{"formula": "a-InZnO (In:Zn = 2:1)", "case": "Zn atom (bonded to 3 O; to 4 O without the defect; 1.82 Å from the defect) at an O vacancy (charge 0; the missing O was bonded to 3 In and 1 Zn; nearest metals In at 1.6 Å, Zn at 1.8 Å, In at 2.0 Å, In at 2.9 Å and In at 3.7 Å)", "xc": "LAK on r2SCAN geometries", "remark": "such values missed their lab check; a learned potential made the glass; includes a lasting rearrangement of the glass", "electric quadrupole interaction constant C_Q(⁶⁷Zn) [MHz]": 29.9}
{"formula": "a-GaZnO (Ga:Zn = 1:1)", "case": "Zn atom (bonded to 4 O; 3.11 Å from the defect) at an O vacancy with one H 3.9 Å away (charge -1; as H on metal; the missing O was bonded to 3 Ga; the metals nearest to the vacant site are Ga at 1.3 Å, Ga at 1.5 Å, Zn at 1.8 Å, Zn at 3.2 Å and Zn at 3.3 Å)", "xc": "LAK on r2SCAN geometries", "remark": "such values missed their lab check; a learned potential made the glass; metals trap two of the electrons", "electric quadrupole interaction constant C_Q(⁶⁷Zn) [MHz]": 20.8}